DFT results

When He at an interstitial site in cubic AuAl2 (Fm-3m, cubic) (in equilibrium with helium at 1 bar, assuming no compound precipitates) is calculated with r²SCAN+rVV10 on rescaled r²SCAN geometries (remark: not checked against measurements), the log10 of the helium solubility (atoms per host atom) at 100 °C is -21.4, the log10 of the helium solubility (atoms per host atom) at 400 °C is -14.8 and the log10 of the helium solubility (atoms per host atom) at 800 °C is -11.8.